α-cristobalite SiO₂(101) with 4.9 single Si-OH groups per nm², etch step (*CH2)2(*O)SiF + CH3F(g) → (*CH2)(*O)SiF2 + *CH2(CH3) (CH3F breaking the Si-C back bond; CH2 in place of two of the site's O neighbours), 1.63 nm² cell; RPBE//r²SCAN+rVV10 (remark: not checked against measurements); E_ads of the reactant prior to reaction (more negative = stronger binding): -0.12 eV; product energy with respect to the separated reactants: 2.14 eV; product energy relative to the isolated reactants, at the most favourable site found: -0.30 eV
β-Si3N4(0001) with 6.0 NH2 and 6.0 NH per nm², reaction N-Ta(NMe2)4* + NH3 → N-Ta(NH2)(NMe2)3* + HNMe2 (co-reactant's ligand exchange; following N-H* + Ta(NMe2)5 → N-Ta(NMe2)4* + HNMe2; the grafted Ta is bonded to one NH of the surface), 1.50 nm² cell; RPBE//r²SCAN+rVV10 (remark: not checked against measurements); adsorption energy before reaction, E(adsorbed) − E(separated): 0.08 eV; reaction energy from separated reactants to separated products: -0.48 eV; overall reaction energy at the best site found, separated reactants to separated products: -0.63 eV; energy of reaction from isolated reactants to adsorbed products, before any product desorbs: 0.39 eV; desorption energy of the volatile product: -0.87 eV
clean Si(001)-2×1, reaction P(SiH3)3(g) → P(SiH3)2* + SiH3* (dissociative adsorption; the two halves go to the two atoms of one dimer) at whichever two nearby dimer atoms give the lowest path (bare Si and bare Si), 2.36 nm² cell; r²SCAN+rVV10 (remark: not checked against measurements); adsorption energy before reaction, E(adsorbed) − E(separated): -1.72 eV; E_rxn (product vs. separated reactants): -2.64 eV; energy change from the separated reactants to the product, at the best site located: -2.82 eV
dimerized Ge(100)-(2×1), θ(H) = 1 ML, one H on every dimer atom, reaction Ge-H* + InMe3 → Ge-InMe2* + CH4 (ligand exchange on a hydrogen-ended surface), 1.28 nm² cell; ωB97M-V//r²SCAN+rVV10 with a CCSD(T) cluster correction (remark: not checked against measurements); adsorption energy before reaction, E(adsorbed) − E(separated): -0.62 eV; reaction energy from separated reactants to separated products: -1.47 eV; energy of reaction from isolated reactants to adsorbed products, before any product desorbs: -1.63 eV; desorption energy of the volatile product: 0.16 eV